DFT results

r²SCAN predicts that Si with 1 O and 1 H added and 1 host atom(s) removed (charge state −1, configuration 28529f) has an energy from the start of -2.54 eV.